First-principles data

Rb2NaMnBr6 [Fm-3m] by r²SCAN+U+rVV10 → principal EFG component Vzz at the Rb site 0.00 ×10²¹ V/m², principal EFG component Vzz at the Na site 0.00 ×10²¹ V/m², principal EFG component Vzz at the Mn site 0.00 ×10²¹ V/m², principal EFG component Vzz at the Br site 27.1 ×10²¹ V/m², EFG asymmetry (Br) 0.00, magnitude of CQ(Br) 202 MHz
Zr₂Pd₃Au₄ [C2/m] by r2SCAN meta-GGA → principal EFG component Vzz at the Zr site -1.52 ×10²¹ V/m², EFG asymmetry (Zr) 0.36, magnitude of CQ(Zr) 6.48 MHz, position of the highest-frequency peak in the zirconium NQR spectrum 1.90 MHz
LaNi₃Ga₂ [P6/mmm] by r2SCAN meta-GGA → principal EFG component Vzz at the La site 8.40 ×10²¹ V/m², EFG asymmetry (La) 0.00, magnitude of CQ(La) 41.9 MHz, position of the highest-frequency peak in the lanthanum NQR spectrum 8.97 MHz, principal EFG component Vzz at the Ni site -1.07 ×10²¹ V/m², EFG asymmetry (Ni) 0.23
C2H6N4O4PRb [Fdd2] by r²SCAN+rVV10 → principal EFG component Vzz at the Rb site -2.65 ×10²¹ V/m², EFG asymmetry (Rb) 0.46, magnitude of CQ(Rb) 8.56 MHz, position of the highest-frequency peak in the rubidium NQR spectrum 4.43 MHz, principal EFG component Vzz at the C site 2.88 ×10²¹ V/m², EFG asymmetry (C) 0.27
SrLa₁₄Y [P4/mmm] by r2SCAN meta-GGA → principal EFG component Vzz at the Sr site -0.67 ×10²¹ V/m², EFG asymmetry (Sr) 0.00, magnitude of CQ(Sr) 4.94 MHz, position of the highest-frequency peak in the strontium NQR spectrum 0.823 MHz, principal EFG component Vzz at the Y site -0.90 ×10²¹ V/m², EFG asymmetry (Y) 0.00
Y2Ru2Al [C2/c] by r2SCAN meta-GGA → principal EFG component Vzz at the Al site -2.91 ×10²¹ V/m², EFG asymmetry (Al) 0.44, magnitude of CQ(Al) 10.3 MHz, position of the highest-frequency peak in the aluminum NQR spectrum 2.99 MHz
ZrIr₂Zn [P4/mmm] by r2SCAN meta-GGA → principal EFG component Vzz at the Zr site 2.98 ×10²¹ V/m², EFG asymmetry (Zr) 0.00, magnitude of CQ(Zr) 12.7 MHz, position of the highest-frequency peak in the zirconium NQR spectrum 3.80 MHz, principal EFG component Vzz at the Zn site -0.94 ×10²¹ V/m², EFG asymmetry (Zn) 0.00
CaNiO₃ [P6₃mc] by r²SCAN+U → principal EFG component Vzz at the Ca site 1.31 ×10²¹ V/m², EFG asymmetry (Ca) 0.00, magnitude of CQ(Ca) 1.29 MHz, position of the highest-frequency peak in the calcium NQR spectrum 0.276 MHz, principal EFG component Vzz at the Ni site 1.88 ×10²¹ V/m², EFG asymmetry (Ni) 0.00
MgRuIn₄ [I4/mcm] by r2SCAN meta-GGA → principal EFG component Vzz at the Mg site -2.70 ×10²¹ V/m², EFG asymmetry (Mg) 0.00, magnitude of CQ(Mg) 13.0 MHz, position of the highest-frequency peak in the magnesium NQR spectrum 3.89 MHz, principal EFG component Vzz at the Ru site 4.33 ×10²¹ V/m², EFG asymmetry (Ru) 0.00
CaScAsO [Pmma] by r2SCAN meta-GGA → principal EFG component Vzz at the O site -0.079 ×10²¹ V/m², EFG asymmetry (O) 0.14, magnitude of CQ(O) 0.049 MHz, position of the highest-frequency peak in the oxygen NQR spectrum 0.015 MHz
lithium superoxide (LiO₂) [Pbca] by r2SCAN meta-GGA → principal EFG component Vzz at the Li site 0.21 ×10²¹ V/m², EFG asymmetry (Li) 0.46, magnitude of CQ(Li) 0.205 MHz, position of the highest-frequency peak in the lithium NQR spectrum 0.106 MHz
Mn₂PdZn₉ [C2/m] by r2SCAN meta-GGA → principal EFG component Vzz at the Mn site -1.37 ×10²¹ V/m², EFG asymmetry (Mn) 0.74, magnitude of CQ(Mn) 10.9 MHz, position of the highest-frequency peak in the manganese NQR spectrum 3.02 MHz, principal EFG component Vzz at the Pd site 3.90 ×10²¹ V/m², EFG asymmetry (Pd) 0.85
Fr2TlF4 [I4/mmm] by r2SCAN meta-GGA → principal EFG component Vzz at the Fr site -6.73 ×10²¹ V/m², EFG asymmetry (Fr) 0.00, principal EFG component Vzz at the Tl site -3.32 ×10²¹ V/m², EFG asymmetry (Tl) 0.00
Cs₂RbOCl [Cmcm] by r²SCAN+rVV10 → principal EFG component Vzz at the Cl site 1.05 ×10²¹ V/m², EFG asymmetry (Cl) 0.61, magnitude of CQ(Cl) 2.07 MHz, position of the highest-frequency peak in the chlorine NQR spectrum 1.10 MHz
Zr₆AgAu [Pm3̄] by r2SCAN meta-GGA → principal EFG component Vzz at the Zr site 11.9 ×10²¹ V/m², EFG asymmetry (Zr) 0.11, magnitude of CQ(Zr) 50.7 MHz, position of the highest-frequency peak in the zirconium NQR spectrum 15.2 MHz, principal EFG component Vzz at the Ag site 0.00 ×10²¹ V/m², principal EFG component Vzz at the Au site 0.00 ×10²¹ V/m²
Sc4Ag3Al [R-3m] by r2SCAN meta-GGA → principal EFG component Vzz at the Al site -0.36 ×10²¹ V/m², EFG asymmetry (Al) 0.00, magnitude of CQ(Al) 1.29 MHz, position of the highest-frequency peak in the aluminum NQR spectrum 0.388 MHz
FeRhPt₂ [P4/mmm] by r2SCAN meta-GGA → principal EFG component Vzz at the Fe site 1.95 ×10²¹ V/m², EFG asymmetry (Fe) 0.00, principal EFG component Vzz at the Rh site -3.47 ×10²¹ V/m², EFG asymmetry (Rh) 0.00
beta-gallium oxyhydroxide by r2SCAN meta-GGA → principal EFG component Vzz at the Ga site 2.71 ×10²¹ V/m², EFG asymmetry (Ga) 0.95, magnitude of CQ(Ga) 11.2 MHz, position of the highest-frequency peak in the gallium NQR spectrum 6.37 MHz, principal EFG component Vzz at the H site 2.24 ×10²¹ V/m², EFG asymmetry (H) 0.07
SrPd₄Au₂ [I4/mmm] by r2SCAN meta-GGA → principal EFG component Vzz at the Pd site 6.07 ×10²¹ V/m², EFG asymmetry (Pd) 0.75, magnitude of CQ(Pd) 96.9 MHz, position of the highest-frequency peak in the palladium NQR spectrum 26.7 MHz
UFeB₄ [Pbam] by r2SCAN meta-GGA → principal EFG component Vzz at the Fe site 2.18 ×10²¹ V/m², EFG asymmetry (Fe) 0.53
LaRhPdGa₂ [P4/nmm] by r2SCAN meta-GGA → principal EFG component Vzz at the La site -0.70 ×10²¹ V/m², EFG asymmetry (La) 0.00, magnitude of CQ(La) 3.50 MHz, position of the highest-frequency peak in the lanthanum NQR spectrum 0.749 MHz, principal EFG component Vzz at the Rh site 7.28 ×10²¹ V/m², EFG asymmetry (Rh) 0.00
BaAgInTe₃ [P2₁/m] by r²SCAN+rVV10 → principal EFG component Vzz at the In site -7.53 ×10²¹ V/m², EFG asymmetry (In) 0.22, magnitude of CQ(In) 141 MHz, position of the highest-frequency peak in the indium NQR spectrum 23.3 MHz
Mg2TiIr5Si2 [P4/mbm] by r2SCAN meta-GGA → principal EFG component Vzz at the Mg site 0.74 ×10²¹ V/m², EFG asymmetry (Mg) 0.96, magnitude of CQ(Mg) 3.55 MHz, position of the highest-frequency peak in the magnesium NQR spectrum 0.944 MHz, principal EFG component Vzz at the Ti site -2.49 ×10²¹ V/m², EFG asymmetry (Ti) 0.00
LaSbS₃ [P2₁/c] by r²SCAN+rVV10 → principal EFG component Vzz at the La site 11.8 ×10²¹ V/m², EFG asymmetry (La) 0.94, magnitude of CQ(La) 58.7 MHz, position of the highest-frequency peak in the lanthanum NQR spectrum 11.4 MHz, principal EFG component Vzz at the Sb site -26.7 ×10²¹ V/m², EFG asymmetry (Sb) 0.21
La₂UPuN₆ [P2₁/c] by r2SCAN meta-GGA → principal EFG component Vzz at the La site -11.0 ×10²¹ V/m², EFG asymmetry (La) 0.28, magnitude of CQ(La) 54.8 MHz, position of the highest-frequency peak in the lanthanum NQR spectrum 11.6 MHz
Y4Rh4Ga [C2/m] by r2SCAN meta-GGA → principal EFG component Vzz at the Ga site 12.3 ×10²¹ V/m², EFG asymmetry (Ga) 0.47, magnitude of CQ(Ga) 51.1 MHz, position of the highest-frequency peak in the gallium NQR spectrum 26.5 MHz
Mg₂NiAg [P4/mmm] by r2SCAN meta-GGA → principal EFG component Vzz at the Mg site -0.35 ×10²¹ V/m², EFG asymmetry (Mg) 0.91, magnitude of CQ(Mg) 1.70 MHz, position of the highest-frequency peak in the magnesium NQR spectrum 0.456 MHz, principal EFG component Vzz at the Ni site 0.80 ×10²¹ V/m², EFG asymmetry (Ni) 0.00
CaY₂Al [Immm] by r2SCAN meta-GGA → principal EFG component Vzz at the Al site -1.01 ×10²¹ V/m², EFG asymmetry (Al) 0.52, magnitude of CQ(Al) 3.57 MHz, position of the highest-frequency peak in the aluminum NQR spectrum 1.02 MHz
NaTl₂In₃Br₆ [C2/m] by r²SCAN+rVV10 → principal EFG component Vzz at the Na site 0.65 ×10²¹ V/m², EFG asymmetry (Na) 0.27, magnitude of CQ(Na) 1.62 MHz, position of the highest-frequency peak in the sodium NQR spectrum 0.822 MHz, principal EFG component Vzz at the Tl site -3.69 ×10²¹ V/m², EFG asymmetry (Tl) 0.42
Cu₂MnSnTe₄ [I4̄2m] by r²SCAN+rVV10 → principal EFG component Vzz at the Cu site -0.50 ×10²¹ V/m², EFG asymmetry (Cu) 0.01, magnitude of CQ(Cu) 2.66 MHz, position of the highest-frequency peak in the copper NQR spectrum 1.33 MHz, principal EFG component Vzz at the Mn site -0.33 ×10²¹ V/m², EFG asymmetry (Mn) 0.05
LaRhH₄ [Immm] by r2SCAN meta-GGA → principal EFG component Vzz at the La site 7.13 ×10²¹ V/m², EFG asymmetry (La) 0.76, magnitude of CQ(La) 35.5 MHz, position of the highest-frequency peak in the lanthanum NQR spectrum 7.14 MHz, principal EFG component Vzz at the Rh site 25.8 ×10²¹ V/m², EFG asymmetry (Rh) 0.04
Sr2Al3 [Fdd2] by r2SCAN meta-GGA → principal EFG component Vzz at the Sr site 3.38 ×10²¹ V/m², EFG asymmetry (Sr) 0.52, magnitude of CQ(Sr) 24.9 MHz, position of the highest-frequency peak in the strontium NQR spectrum 4.06 MHz